According to BLYP+U, the (1 0 1) facet of CuO (P42/mmc, tetragonal) (7.6 Å thick layer) (remark: doubtful: it includes the strain energy of another functional's geometry) has a surface energy σ of 0.41 J/m2.
According to EAM (force field), the (11-20) facet of L11 PtAg (9.7 Å thick layer) has a surface energy σ of 1.83 J/m2.
At the r2SCAN meta-GGA level, the (1 1 0) facet of ScGaAl2P4 (P4/mmm, tetragonal) (7.7 Å thick layer) shows a surface energy σ of 0.62 J/m2.
At the WC level, the (010) surface of HfTiO4 (P21/m) (3.6 Å film) (remark: doubtful: it includes the strain energy of another functional's geometry) shows a surface energy σ of 0.61 J/m2.
According to PET-MAD-S 1.6 (machine-learned potential), the (0 0 1) facet of TiNiGe (Pnma, orthorhombic) (10.5 Å thick layer) has a surface energy σ of 2.48 J/m2.
According to PET-OMat-S (machine-learned potential), the (100) surface of Hf2Al3 (Fdd2) (4.7 Å film) has a surface energy σ of 1.68 J/m2.
At the DFT (PBEsol) level, the (1 0 0) facet of Ti5NbN6 (C2/m, monoclinic) (9.0 Å thick layer) shows a surface energy σ of 2.83 J/m2.
At the DFT (PBE) level, the (1 1 1) facet of AuCu3-type YIn3 (5.3 Å thick layer) (remark: doubtful: it includes the strain energy of another functional's geometry) shows a surface energy σ of 0.72 J/m2.